1. F_O defect in amorphous InGaZnO4 with a low mass density of 4.75 g cm⁻³, on the oxygen site formerly bound to gallium at 1.88 Å, zinc at 2.01 Å and indium at 2.26 and 2.45 Å: HSE (remark: a learned potential made the glass; not checked against measurements; one site in one model) charge-state transition level (1+/1−) under the CBM -0.04 eV